DFT results

crystal & symmetry & case & method & remark & S (600 K, doping 1e+18 cm⁻³) [μV/K] & S (600 K, doping 1e+19 cm⁻³) [μV/K] & S (600 K, doping 1e+20 cm⁻³) [μV/K] & S (600 K, doping 1e+21 cm⁻³) [μV/K] \\
\hline
Ag$_3$PSe$_4$ & Pmn2$_1$, orthorhombic & hole transport & r²SCAN with spin–orbit coupling & The undoped crystal's own electrons and holes change the coefficient by 10 μV/K or more up to 10¹⁹ per cm³ at 900 K, and the second set's often at heavier doping and lower temperature too. Those values hang on the gap, and on giving electrons and holes the same relaxation time. r2SCAN usually makes a gap too narrow. HSE06 gives these bands a gap of 1.40 eV & 693 & 497 & 301 & 119 \\